We ran optB88-vdW//rev-vdW-DF2 on the reaction cyclo[C(CH2CH)CH(O)CHCHCHCH]* → cyclo[C(CHCH)CH(O)CHCHCHCH]* + H* on Ru(10-11) (remark: the same calculation in rev-vdW-DF2 missed its lab check) and found that its activation energy from the adsorbed reactant is 0.41 eV. When the dissociation step *CH3C(O)2CHC(CH3)O → *CH3C(CH)O + *CH3C(O)O on the (211) facet of Ir is calculated with r2SCAN+rVV10//rev-vdW-DF2 (remark: the same calculation in rev-vdW-DF2 missed its lab check), the activation energy from the adsorbed reactant is 0.28 eV. When the dissociation of adsorbed MoOF2 into adsorbed MoF2 and O on Mo(110) is calculated with optB88-vdW//rev-vdW-DF2 (remark: the same calculation in rev-vdW-DF2 missed its lab check; the saddle has no imaginary mode on a rigid slab; the barrier may be too low, as DFT didn't follow the whole path), the activation energy from the adsorbed reactant is 0.22 eV. We ran rev-vdW-DF2 on cyclo[CCH(O)CH2CH2CCHCH2CH2]* → cyclo[CCH(O)CH2CH2CCHCH2CH]* + H* on Rh(111) (remark: this method missed its lab check) and found that its activation energy from the adsorbed reactant is 0.27 eV.